DFT results

an O vacancy near the interface of nitrided SiO2 on Si(001) (4.0 Å into the amorphous SiO2 from interface 1, at a site bonded to 2 Si) was studied in HSE06 (remark: one site in one model), where its M_tot (spin) for charge state +2 equals 0.00 Bohr magnetons and its shortest Si···Si separation across the vacancy, charge state +2 equals 4.89 angstrom. a single phosphorus atom on a pristine suspended single-layer 1H-WSe2 membrane (at the transition state for passing through) was studied in RPBE-D3(0) on r2SCAN+rVV10 geometries (remark: bonds of the sheet break open), where its net spin moment equals 1 Bohr magnetons.